compound	space group	system	method	remark	result	observed
TiZrMg2O6	P21/c	-	optPBE-vdW	doubtful	electron band mass 1.17 mₑ	-
Ta2ZnO6	Imm2	-	DFT-PBEsol	-	calculated band gap 2.94 eV	Ta2ZnO6 (Pbcn): band gap 4.36 eV
K2NiO2	-	(110) film, about 11 Å thick, with Co for the outermost Ni	N12-SX	-	calculated band gap 3.34 eV	-
Sn3Ti2S4Se6	Cm	-	rVV10	doubtful: the gap is so narrow that the bands may be inverted	electron band mass 0.84 mₑ	-